crystal & space group & case & functional & result \\
\hline
Ti2Te3 & P-31c, No. 163 & +1.6% strain along the [0001] axis, no transverse cell relaxation & r2SCAN meta-GGA & calculated band gap 0.00 eV \\
W3HfO8 & P2/m, No. 10 & - & DFT (PBE) & V/N 11.8 A^3/atom \\
dialuminum trisulfide & R-3c, No. 167 & (0001) plane strained biaxially by +2% & SevenNet-l3i5 (machine-learned potential) & V/N 18.0 A^3/atom \\
Sr2PtSeO6 & C2/m, No. 12 & - & SevenNet-l3i5 (machine-learned potential) & V/N 15.4 A^3/atom \\